First-principles data

surface formed by adsorbing HBr on bare MgO(100) at an areal density of 8.5 nm⁻², removal of one surface atom as H2O(g), 1.41 nm² surface cell by rev-vdW-DF2//r2SCAN+rVV10 (remark: not checked against measurements; a rebuilt layer, which a real surface needn't reach; an upper bound) => removal energy (at the easiest site found, with any ligands taken from the surface) 2.60 eV
a-In-Zn-O (cation ratio In:Zn = 1:3), O atom (of those within 4 Å) whose 1s level changes most at an O vacancy (charge 0) by LAK with a full core hole on r2SCAN geometries (remark: such values missed their lab check; a learned potential made the glass; most sites may ionize in a larger cell; some sites aren't minima in HSE06; some sites include a lasting rearrangement of the glass) => onset of the O K-edge absorption (where the cross-section reaches 0.25 Mb, with 1 eV broadening, calibrated to ZnO's measured peak, mean over the 11 sites where it's bonded to 1 In and 3 Zn) 531.45 eV, onset of the O K-edge absorption (where the cross-section reaches 0.25 Mb, with 1 eV broadening, calibrated to ZnO's measured peak, mean over the 7 sites where it's bonded to 4 Zn) 531.85 eV, centroid of the O K-edge absorption (over 528 to 548 eV, with 1 eV broadening, calibrated to ZnO's measured peak, mean over 27 sites) 538.46 eV, centroid of the O K-edge absorption (over 528 to 548 eV, with 1 eV broadening, calibrated to ZnO's measured peak, lowest of 27 sites) 537.86 eV, centroid of the O K-edge absorption (over 528 to 548 eV, with 1 eV broadening, calibrated to ZnO's measured peak, highest of 27 sites) 539.03 eV, scatter (1σ) of the centroid of the O K-edge absorption (over 27 sites) 0.29 eV
wurtzite BeO doped with 50% Zn on the cation sites, zero external stress, single Be24Zn24O48 SQS cell, concerted ferroelectric switching via layered hexagonal geometry by r2SCAN+rVV10 (remark: not checked against measurements) => switching barrier 245.0 meV per formula unit, energy of the reversed state relative to the start, with the dopants left in place 9.6 meV per formula unit
gaseous Ni(OH)(dmamp), name: (1-dimethylamino-2-methyl-2-propoxo)(hydroxo)nickel by ωB97M-V//ωB97X-D3(BJ) => Ni 3d share of the extra electron's orbital in the relaxed anion 90 %, O 2p share of the extra electron's orbital in the relaxed anion 7 %, root-mean-square radius of the extra electron's orbital in the relaxed anion 1.0 Å
Si2H6 on fluorinated anatase TiO2(101) (5.2 terminal and 5.2 bridging F per nm²), coverage 0.86 per nm², reacted: split into 2 × SiH3 (on F), 1 Si-Si bond opened by r2SCAN+rVV10 (remark: not checked against measurements; electrons probably enter the slab's conduction band, so it's sensitive to the cell and method; other products may be lower) => reactive adsorption energy from the gas (negative if exothermic) -1.53 eV
wurtzite GaN (space group P63mc), Mg on Ga's site next to interstitial F, charge 0, Cs symmetry, local vibrational mode: the 2nd highest of 6, mostly of atoms other than the defect's F and Mg by RPBE at r2SCAN's lattice (remark: may lie within the host's longitudinal optical band) => harmonic wavenumber 750 cm-1
alpha-quartz GeO2 (space group P3121), point defect Pd(i), ground-state configuration along the migration path by HSE06 (remark: a rival form or path lies close; not checked against measurements) => lowest principal value of the elastic dipole (positive if it expands the crystal) (charge +2, Fermi level at the valence band top) -2.2 eV, middle principal value of the elastic dipole (positive if it expands the crystal) (charge +2, Fermi level at the valence band top) 0.5 eV, highest principal value of the elastic dipole (positive if it expands the crystal) (charge +2, Fermi level at the valence band top) 4.6 eV
reaction Ti(N(CH3)2)2Cl2* → Ti(N(CH3)2)2Cl* + Cl* on Si-terminated C54-TiSi2(111) precovered with 3.7 N(CH3)2 per nm², surface cell area 1.36 nm² by optB88-vdW//rev-vdW-DF2 (remark: the same calculation in rev-vdW-DF2 missed its lab check on clean surfaces' barriers; the saddle has no imaginary mode on a rigid slab; the surface itself rearranges; the layer rearranges into a higher form than its reference, and a lower one may exist; it binds differently on the clean surface) => energy of the transition state less that on the clean surface, both relative to the gas 2.08 eV
Ru (space group P63/mmc), Os diffusion via vacancies, substitutional on the Ru site, paired with V_Ru by optB86b-vdW on r2SCAN geometries (remark: not checked against measurements) => migration barrier (in all three dimensions) 2.60 eV, top of the highest hop in which the guest moves (above the lowest guest-vacancy pair) 2.60 eV, solute-vacancy binding energy (positive if they attract) 0.02 eV
gaseous CrOCl, name: chlorooxochromium by binary-encounter-Bethe (BEB) theory on G0W0 levels//ωB97X-D3(BJ) (remark: not checked against measurements) => peak total electron-impact ionization cross section 8.36 Å², electron energy at the peak of the ionization cross section 86 eV
W monomer on Ta(110) with a quarter of the first-layer atoms replaced by Ir by RPBE (remark: the same calculation in r2SCAN+rVV10 missed its lab check on metal adatoms; the added element's arrangement is assumed) => adsorption energy from the free atom (negative if bound) -6.124 eV
amorphous In-Ga oxide (In:Ga = 3:1), O atom (neighbours Ga at 1.85 Å (which has 4 O), In at 2.12 Å (5 O), In at 2.14 Å (7 O)), defect-free, quenched sample 5, 1 eV broadening, energy scale calibrated to ZnO's measured peak by r2SCAN with a full core hole (remark: such values missed their lab check; a learned potential made the glass) => onset of the O K-edge absorption (where the cross-section reaches 0.25 Mb) 531.96 eV, centroid of the O K-edge absorption (over 528 to 548 eV) 538.58 eV, peak energy of the O K-edge absorption (1st of 3 peaks) 533.5 eV, peak energy of the O K-edge absorption (2nd of 3 peaks) 536.4 eV, peak energy of the O K-edge absorption (3rd of 3 peaks) 540.4 eV
α-cristobalite SiO2(101) surface with 4.9 single silanol groups per nm², loss peak (mostly the O-H stretch of weakly hydrogen-bonded OH bonded to Si) in the infrared difference spectrum (after less before, reacting groups only, field normal to the surface, 20 cm-1 line width) of the step O-Hf(C5H5)(NMe2)(OH)* + H2O → O-Hf(C5H5)(OH)2* + HNMe2 (earlier: HfCp(NMe2)3 binds at O-H and loses NMe2 as HNMe2, then H2O replaces the grafted group's NMe2 with OH, releasing HNMe2), cell area 1.6 nm² by r2SCAN+rVV10 (remark: not checked against measurements; the product may have lower forms) => infrared intensity lost (per cell, as that of one line of the same height) 61 km/mol
Cl adatom on Si-terminated Mo3Si(110) at an Cl precoverage of 4.4 nm⁻², surface cell area 1.35 nm² by r2SCAN+rVV10//rev-vdW-DF2 (remark: the same calculation in rev-vdW-DF2 missed its lab check on clean surfaces) => adsorption energy (negative if bound) -3.44 eV, change in adsorption energy from the clean surface (positive if weaker) -0.09 eV
bixbyite In2O3 (space group Ia-3), interstitial H next to interstitial O, net spin 1 μB at charge 0 and 0 μB at charge -1 by r²SCAN (remark: one charge is never the lowest (negative U); from an extrapolated curve; such values missed their lab check) => relaxation energy (charge 0, from the geometry of charge -1) 0.81 eV, Huang Rhys factor (charge 0, from the geometry of charge -1) 30
a shorted capacitor of polar (Pca21) Hf0.5Zr0.5O2 (111) between Ru(0001) electrodes, 6 cation planes thick, ordered alloy, hcp Ru strained to fit the film, abrupt single-domain model, polarization counted from cubic fluorite, with Al in place of the metal of the electrode's first plane at its top interface, at the bottom electrode by RPBE on r2SCAN+rVV10 geometries (remark: the same calculation in r2SCAN+rVV10 missed its lab check; includes any change in the interface's bonding) => change in the electron barrier on polarization switching (pointing away from the electrode minus toward it) -0.28 eV